First-principles data

formula  symmetry  system  functional  remark  result
Ir  No. 225  free-standing 1.09 nm thick (110) film, slab of 8 atomic layers, ordered O adlayer (9.5 atoms/nm²) on the top surface  r²SCAN  -  height of O above the film's highest atom 1.38 Å; shortest distance from adsorbed O to Ir 1.94 Å
bare Mo(110)  -  C atom (in CH3; bonded to 3 H, and to 3 Mo of the surface) of the adsorbed product of the step InMe3 → InMe2* + Me*, coverage 0.89 per nm²  PBEsol ΔSCF on r²SCAN+rVV10 geometries  not checked against measurements; the product may have lower forms  core-level C 1s binding-energy shift (relative to C bonded to 3 H and In in gaseous InMe3, after adding the adsorbate-free surface's work function) -0.43 eV
clean (-111)-oriented slab of monoclinic HfO2  -  etch step ClF3(g) → ClF (on 1 O) + 2 F (each on 1 Hf) (ClF3 breaking its Cl-F bond), surface area of 1.31 nm² per cell  HSE06-D3(BJ)//r²SCAN+rVV10  not checked against measurements  adsorption energy before reaction (negative if bound) -0.96 eV; reaction energy (from the separated reactants to the product) -3.82 eV
Ca-doped tetragonal (P42/nmc) HfO2 with Ca on 6.25% of cation sites and compensating vacancies on 3.12% of O sites  -  polar-phase (001) in-plane lattice, ε∥ = -2%, this phase in its lowest-energy epitaxial orientation, single quasirandom Hf30Ca2O62 supercell  r²SCAN+rVV10  the tetragonal cell is distorted, and is tetragonal only on average  effective coordination number of Ca 7.1; mean bond length of Ca 2.371 Å; effective coordination number of Hf 6.7; mean bond length of Hf 2.118 Å; effective coordination number of O 3.4; mean bond length of O 2.125 Å
the reaction RuCp2* → Ru(cyclo[CCHCHCHCH])(Cp)* + H* on Ru(0001) precovered with 10.1 H per nm²  -  1.59 nm² cell  rev-vdW-DF2  this method missed its lab check on clean surfaces' barriers; the search may have missed a lower arrangement of the layer; any barrier to entering the layer is left out  energy of the transition state relative to the gas-phase reactant -0.77 eV
the gas-phase dissociative ionization e⁻ + SeO → Se⁺ + O + 2 e⁻  -  -  PBE0-D3(BJ)//ωB97X-D3(BJ)  not checked against measurements  thermochemical threshold energy at 0 K 14.11 eV
Si  -  H-Sn pair (H_i–Sn_Si), total spin moment of 0 μB in the +1 charge state and 1 μB in the 0 charge state, with a metastable structure in the 0 charge state  HISS  one charge is never the lowest (negative U); from an extrapolated curve; such barriers missed their lab check, and real ones can be far lower  classical capture barrier from the configuration-coordinate curves (electron capture at charge +1) 0.02 eV
the gas-phase dissociative electron attachment e⁻ + ZrCl4(thf) → ZrCl3(thf) + Cl⁻  -  thf: tetrahydrofuran  B2GP-PLYP-D3(BJ)//ωB97X-D3(BJ)  not checked against measurements  thermochemical threshold energy at 0 K 1.31 eV
W(110) + 8.0 F nm⁻² (terrace)  -  etch step *WO2F + *F → WO2F2(g) (the W is an adatom, and takes F from the terrace), surface area of 1.13 nm² per cell  r²SCAN+rVV10  -  zero-point correction to the reaction energy (to the separated products) -0.01 eV
α-cristobalite SiO2(101) with 4.9 single silanols per nm²  -  O atom (in C3H11HfO6Ti; bonded to C, Ti and Hf) of the adsorbed product of the step Hf-O-H* + Ti(OMe)4 → Hf-O-Ti(OMe)3* + MeOH (earlier: HfCl4 binds at O-H and loses Cl as HCl, then H2O replaces the grafted group's Cl with OH, releasing HCl (three times)), coverage 0.61 per nm²  r²SCAN+rVV10  the product may have lower forms  bond length O-C 1.42 Å; bond length O-Ti 1.90 Å; bond length O-Hf 2.26 Å; height above the adsorbate-free surface's top heavy atom 2.9 Å
I in place of one Ti atom 4.2 Å below the Si-terminated C49-TiSi2(021) surface  -  axes a < c < b  RPBE on rescaled rev-vdW-DF2 geometries  the same calculation in rev-vdW-DF2 missed its lab check on pure metals; the real surface would probably be partly covered by its own adatoms  substitution energy (I taken from gaseous HI minus ½ H2, Ti returned to solid Ti) 7.71 eV
yttrium aluminum garnet (Y3Al5O12)  -  Mo on the Al site (Mo_Al), Wyckoff 16a site, 6-fold coordinated by O, mean neighbour distance 1.92 Å  r²SCAN  -  distance from the Mo atom to its nearest neighbour, O (charge 0) 2.10 Å; displacement of the Mo atom from the lattice site (charge 0) 0.00 Å
ZnInGaO4  No. 160  Pt on the Ga site (Pt_Ga)  DD-RSH-CAM  not converged with the cell's size; spin-orbit coupling matters here, and is left out; less sure for a partly filled d or f shell; the host's gap may be too wide  transition level above valence band (+2/+1) 0.83 eV; transition level below conduction band (+2/+1) 3.64 eV
interstitial H in amorphous In-Ga-Zn-O with an In:Ga:Zn atomic ratio of 1:3:2  -  realization no. 7 of the 168-atom cell  HSE06 (relaxed in HSE06)  a learned potential made the glass; not checked against measurements; the RPA puts such levels lower in energy  transition level below conduction band (+1/-1, between each charge's most stable site, counting only the hydride at -1) -0.37 eV; transition level below conduction band (+1/-1, between each charge's most stable site) -0.12 eV
amorphous TiO2 with 4.1 OH per nm²  -  reaction C4H12NOSi* + H* → C4H13NOSi at a full inhibitor layer of bis(dimethylamino)dimethylsilane (bound by SiMe2(NMe2)2 + H* → SiC4H12N* + C2H7N; 2.0 per nm²), 1.46 nm² cell  transition-state theory on r²SCAN+rVV10  this method missed its lab check on layers' densities and losses; a higher saddle may lie on the way; one patch of a glass that a learned potential made  Arrhenius activation energy of the forward reaction (250 °C) 0.77 eV; log10 of the prefactor of the forward reaction in s⁻¹ (250 °C) 12.0; log10 of the rate constant of the forward reaction in s⁻¹ (250 °C) 4.5; log10 of the reverse rate constant in s⁻¹ (250 °C) 6.0
the gas-phase dissociation InBr3(thf)⁻ → InBr2(thf) + Br⁻  -  thf: tetrahydrofuran  ωB97M-V//ωB97X-D3(BJ)  not checked against measurements  dissociation energy at 0 K 1.74 eV
clean RuAl(110)  -  surface Ru atom (bonded to 6 Al and 4 Ru, and to N of the adsorbate; 0.2 Å above the adsorbate-free surface's top heavy atom) beside intact adsorbed SiMe3(NMe2), coverage 1.00 × 10¹⁴ cm⁻²  PBEsol ΔSCF on r²SCAN+rVV10 geometries  its lab check passed, but had no case like this; its calibration, in a metal, may not carry over  core-level Ru 3d5/2 binding energy (from the Fermi level, calibrated to one measured line) 278.84 eV
the gas-phase dissociative ionization e⁻ + GaH2Ph → GaHPh⁺ + H + 2 e⁻  -  -  B2GP-PLYP-D3(BJ)//ωB97X-D3(BJ)  not checked against measurements  thermochemical threshold energy at 0 K 9.60 eV
zb-AlN:Ca,V with Ca on 33.3% and V on 16.7% of cation sites  -  σ = 0, single SQS configuration, Al24Ca16V8N48  HSE06 on r²SCAN+rVV10 geometries  not checked against measurements  highest filled level relative to the wurtzite phase's (aligned at the anions) 0.01 eV; lowest empty level relative to the wurtzite phase's (aligned at the anions) -0.37 eV
Ce-substituted HfO2 with the tetragonal P42/nmc structure and an Ce cation fraction of 6.25%  -  polar-phase (111) in-plane lattice, ε∥ = +3%, this phase in its lowest-energy epitaxial orientation, single quasirandom Hf30Ce2O64 supercell  r²SCAN+rVV10  the tetragonal cell is distorted, and is tetragonal only on average  density 10.097 g/cm³; effective polar phonon frequency 279 cm-1
amorphous In-Ga oxide (In:Ga = 3:1)  -  O atom (bonded to 3 In and 1 Ga; 2.95 Å from the defect) at interstitial H (charge -1; as a hydroxyl; nearest metals In at 2.6 Å, Ga at 2.6 Å, In at 2.8 Å, In at 2.8 Å and In at 3.1 Å)  LAK on r²SCAN geometries  such values missed their lab check; a learned potential made the glass; it may ionize in a larger cell; metals trap two of the electrons, and in HSE06 such forms are almost never as stable as charge +1; includes a lasting rearrangement of the glass  quadrupole coupling C_Q of ¹⁷O 1.10 MHz
CoAl  Pm-3m  slip by [001] on (100)  RPBE on r²SCAN geometries  not checked against measurements  unstable stacking fault energy (relaxed only along the normal) 1996 mJ/m²
InGaZnO4 in the R3m structure with 11.1% Ti occupancy of the Ga positions (dopant density 1.4×10²¹ cm⁻³)  -  Ga/Zn layer-ordered crystal, periodic neutral dopants, pristine r2SCAN cell, no SOC  HSE06 on r²SCAN geometries  not checked against measurements  shift of the valence band edge on doping (aligned at the host's cores) -0.073 eV; spectral weight kept by the valence band edge 95 %; share of the valence band edge on Ti 0.3 %; shift of the conduction band edge on doping (aligned at the host's cores) -0.065 eV; spectral weight kept by the conduction band edge 98 %; share of the conduction band edge on Ti 0.7 %
bare TiN(100) versus amorphous Si3N4 with 4.3 NH2 and 4.3 NH per nm²  -  initial uptake of tricarbonyl(1,3-cyclohexadiene)ruthenium after the inhibitor butanal (100 Pa; a layer with a one-molecule gap in each cell wherever it stays), precursor at 10 Pa  transition-state theory on r²SCAN+rVV10 (no better than guessing on published processes)  this method missed its lab check on sticking probabilities; first steps on ideal surfaces, not a film's selectivity; one patch of a glass that a learned potential made; the limits are for a further step that takes 1 s or no time; the slab has a lower form; this approach missed its lab check on selectivity; uptake on TiN(100) is rough  lower limit of log10 of the uptake rate on TiN(100) over that on Si3N4 (150 °C) -8.4; lower limit of log10 of the uptake rate on TiN(100) over that on Si3N4 (250 °C) -7.0; lower limit of log10 of the uptake rate on TiN(100) over that on Si3N4 (350 °C) -6.1; upper limit of log10 of the uptake rate on TiN(100) over that on Si3N4 (150 °C) -5.2; upper limit of log10 of the uptake rate on TiN(100) over that on Si3N4 (250 °C) -4.6; upper limit of log10 of the uptake rate on TiN(100) over that on Si3N4 (350 °C) -4.2